Calculated properties

According to HISS+SOC, tetragonal In₂Ga₃P₅ in I4̄m2 has a calculated band gap of 2.27 eV. In the lab, Ga0.6In0.4P (alloy, F-43m) shows an optical gap of 1.85 eV (continuous film 3-3.5 nm thick on GaP(111), ion-implanted and annealed, light absorption edge extrapolation).